Computed values

Calculations on a neutral H interstitial in alpha-titanium nitride bromide (Pmmn, no. 59) (24 atoms per supercell) with vdW-DF-cx (remark: doubtful) yield a net magnetic moment of the simulation cell (spin only) of 0.001 μ_B and a largest local magnetic moment (spin contribution) of 0.000 μ_B. Calculations on neutral Sn on the I site in cesium hexaiodostannate(IV) double perovskite (36 atoms per supercell) with HSE06 (remark: doubtful) yield a net magnetic moment of the simulation cell (spin only) of 1 μ_B.